First-principles data

an O vacancy with 2 N in place of 2 O beside it near the interface of amorphous HfO2 on amorphous SiO2 (1.2 Å deep in a-HfO2, measured from interface 1) was studied in HSE06 (remark: one site in one model; a metastable level; a nearby site is lower; a lower state of another sort isn't counted; this method missed its lab check), where its E_t − E_v (+1/0), a-HfO2 equals 1.61 eV.